First-principles data

formula	system	method	remark	result
gaseous MgCp2(OH2)	name: aquabis(cyclopentadienyl)magnesium	G0W0@ωB97X-D3(BJ)//ωB97X-D3(BJ)	not checked against measurements	IE of occupied level 8, numbered from the top with degenerate levels merged 14.0 eV; IE of occupied level 9, numbered from the top with degenerate levels merged 16.7 eV; IE of occupied level 10, numbered from the top with degenerate levels merged 17.0 eV; IE of occupied level 11, numbered from the top with degenerate levels merged 17.4 eV; IE of occupied level 12, numbered from the top with degenerate levels merged 20.3 eV; IE of occupied level 13, numbered from the top with degenerate levels merged 21.9 eV
gaseous GaCl2(OSiH3)	name: dichloro(siloxo)gallium	G0W0@ωB97X-D3(BJ)//ωB97X-D3(BJ)	not checked against measurements	IE of occupied level 8, numbered from the top with degenerate levels merged 14.6 eV; IE of occupied level 9, numbered from the top with degenerate levels merged 16.3 eV; IE of occupied level 10, numbered from the top with degenerate levels merged 18.6 eV; IE of occupied level 11, numbered from the top with degenerate levels merged 25.1 eV; IE of occupied level 12, numbered from the top with degenerate levels merged 25.6 eV; IE of occupied level 13, numbered from the top with degenerate levels merged 27.7 eV
gaseous AlMe2(NH2)	name: amidodimethylaluminium	G0W0@ωB97X-D3(BJ)//ωB97X-D3(BJ)	not checked against measurements	IE of occupied level 8, numbered from the top with degenerate levels merged 21.9 eV; IE of occupied level 9, numbered from the top with degenerate levels merged 26.0 eV